Computed values

Task: estimate the r2SCAN on r2SCAN+rVV10 geometries result for a surface W atom (bonded to H and 10 W, and to 2 C of the adsorbate; 0.1 Å above the adsorbate-free surface's top heavy atom) beside intact adsorbed butanal on bare W(110) (coverage 0.88 per nm²).
Answer: ground-state q_Bader(W) 0.22 e and Bader charge on core-ionised W, counting the hole's positive charge -0.34 e

Task: estimate the r2SCAN result for a W atom (bonded to 1 O at 1.99 Å and 10 W at 2.64 to 3.28 Å; 2.3 Å from the defect's centre; in the electrode's outer plane) at an O vacancy (1.8 Å into the monoclinic HfO2(010) from the electrode's outer plane) in a stack of monoclinic HfO2(010) sandwiched between W(110) electrodes with 5.6 additional O atoms/nm² (remark: one small model of the interface).
Answer: q_Bader(W) in the ground state 0.42 e